Crystal	Space group	System	Theory	Volume [Å³ per atom]
AlOs3Tc4	C2/m, no. 12	no spin	DFT-r2SCAN	14
Mg2OF2	R-3m, no. 166	-	r2SCAN+rVV10	11
AuScO	Pbam	-	r2SCAN+rVV10	15
LaMg2AsS5	C2	-	r2SCAN+rVV10	21
L12 PdCo3	-	-	DFT-r2SCAN	12
BeLi2Cl4	P-3m1, no. 164	-	r2SCAN0	19
Y2Si3O3N4 melilite	-	-	DFT-r2SCAN	12
Be3B2C	Pnma	-	DFT-r2SCAN	7
Sc4N	Cmce, no. 64	-	DFT-r2SCAN	20
CuLu3O5	P-6m2, no. 187	-	DFT-r2SCAN	14
PtNi2CuO5	P2_1/m, no. 11	-	r2SCAN+U	11
Tc3ScCu3PrO12	P2/c, no. 13	-	r2SCAN+U+rVV10	11
Mn3Ti2Zr3	C2, no. 5	-	DFT-r2SCAN	18
WTaLiN4	Pmn2_1, no. 31	-	DFT-r2SCAN	13
FeSi2O6	C2/c, no. 15	-	r2SCAN+U	12
ZnGeO2	Pca21	-	DFT-r2SCAN	14
MoWBeZnN4	R3m, no. 160	-	DFT-r2SCAN	10
WMnSiS6	Pc, no. 7	-	r2SCAN+rVV10	23
PaRbS3	Pm-3m, no. 221	-	HSEsol	28
Mg2Ga2PN5	Pna21	-	r2SCAN+rVV10	11
AlGaPd	P4/nmm, no. 129	-	DFT-r2SCAN	17
Sn2O	P4_2/mcm, no. 132	-	r2SCAN+rVV10	20
CuBa5C2O2	Pm, no. 6	-	DFT-r2SCAN	29
MoLaO3	R-3c, no. 167	-	r2SCAN+U	13